Simulation summary

crystal  symmetry  case  theory  remark  ΔE_sub [eV]
TiMoS4  P-6m2  P incorporated on the S sublattice (next to 3 Mo), 1 in 16  r²SCAN+D3(BJ)  -  1.80
GeSb2Se2Te2  R3m  Ga incorporated on the Ge sublattice, 1 in 4  rev-vdW-DF2  -  -0.13
ordered Sn0.5Ge0.4Si0.1  Cm  Ga incorporated on the Sn sublattice (site 3 of 5), 1 in 15  PBE  doubtful: it includes the strain energy of another functional's geometry  -0.18
Pb2CSe2  I-4m2  N incorporated on the C sublattice, 1 in 5  SevenNet-0 (machine-learned potential)  doubtful: it includes the strain energy of another functional's geometry  -1.90
D022 niobium trialuminide  -  Hf incorporated on the Nb sublattice, 1 in 9  PBE  doubtful: it includes the strain energy of another functional's geometry  0.29
WTaS2Se2  P-6m2  In incorporated on the Ta sublattice, 1 in 4  PET-OMat-S (machine-learned potential)  doubtful: it includes the strain energy of another functional's geometry  3.77
Y2C2IBr  -  Se substituting for Br in a sheet, 1 in 4  r²SCAN  doubtful: it includes the strain energy of another functional's geometry  0.86
rock-salt lead(II) telluride  Fm-3m  Sb incorporated on the Te sublattice, 1 in 16  rev-vdW-DF2  doubtful  1.30
HfTiO4  C2/m  Ta substituting for Hf, 1 in 6  PBE  doubtful: it includes the strain energy of another functional's geometry  2.04
ordered HfS0.5Se1.5  P-3m1  P incorporated on the S sublattice, 1 in 6  SevenNet-l3i5+D3(BJ) (machine-learned potential)  -  2.17
NiCo2S4 (nickel cobalt sulphide)  I41/amd  Au incorporated on the Ni sublattice, 1 in 4  r²SCAN  doubtful: it includes the strain energy of another functional's geometry  1.32
defect chalcopyrite cadmium selenogallate  -  Bi incorporated on the Cd sublattice, 1 in 5  PBE  -  2.03
cinnabar mercuric telluride  -  I incorporated on the Te sublattice, under +2.25% of biaxial strain in the (0001) plane, 1 in 12  PBEsol  doubtful  -0.09
ZrTa2C3  P-3m1  Ti incorporated on the Zr sublattice, 1 in 4  SevenNet-0 (machine-learned potential)  -  0.10
Rb2SbCl6  Fm-3m  Br substituting for Cl, 1 in 24  PET-MAD-S 1.6 (machine-learned potential)  -  0.11
PtPdSe4  P21/c  Cu incorporated on the Pd sublattice, 1 in 4  PET-OMAD-S (machine-learned potential)  doubtful: it includes the strain energy of another functional's geometry  0.73
Si2CGe  Pmm2  In substituting for Si (next to 2 C), 1 in 16  PBE  -  1.23
ordered Hf0.5Zr0.5O2  Pc  Ti incorporated on the Zr sublattice, 1 in 4  MACE-MPA-0 (machine-learned potential)  -  1.33
Ge2Si  Imma  Bi incorporated on the Ge sublattice (next to 4 Ge), 1 in 20  MACE-MPA-0 (machine-learned potential)  -  1.07
D019 Ni3Sn  -  Cd incorporated on the Sn sublattice, 1 in 6  PET-MAD-S 1.6 (machine-learned potential)  -  1.11
InGaAl2N4  R3m  Zn incorporated on the In sublattice, 1 in 4  PET-OMAD-S (machine-learned potential)  -  0.18
Ga2AsBi  R3m  Sb incorporated on the As sublattice, 1 in 13  PBE+D3(BJ)  doubtful: it includes the strain energy of another functional's geometry  0.15
ReFeAs  P-62m  Ge substituting for As (3-fold site), 1 in 9  PBE  -  -0.02
BiSbSeTe2  R3m  Ge incorporated on the Sb sublattice, 1 in 7  r²SCAN+rVV10  doubtful: it includes the strain energy of another functional's geometry  0.61
Hf2ZrC3  P-3m1  W incorporated on the Zr sublattice, 1 in 4  PBE  -  1.62
ordered In0.25Ga0.75Te  P3m1  Pb incorporated on the Ga sublattice (site 1 of 3), 1 in 12  PET-OMat-S+D3(BJ) (machine-learned potential)  -  0.93
Rb4Pd3Ni3S8  C2  Al incorporated on the Ni sublattice (site 3 of 3), 1 in 6  PBEsol  doubtful: it includes the strain energy of another functional's geometry  -0.45
GeSi2N4  Imma  C incorporated on the N sublattice (next to 1 Ge and 3 Si), 1 in 16  SevenNet-l3i5 (machine-learned potential)  -  2.81
ZrMoS4  Pmmn  Lu incorporated on the Zr sublattice, 1 in 4  PBE+D3(BJ)  doubtful  0.68
B1 strontium monoselenide  -  Cl incorporated on the Se sublattice, 1 in 16  LDA  -  0.02
tetragonal AGS  -  Ge incorporated on the Ga sublattice, 1 in 8  PBE  -  1.69
PtCuAl4  R-3m  Ge substituting for Al (4-fold site), 1 in 16  PET-OMAD-S (machine-learned potential)  -  0.46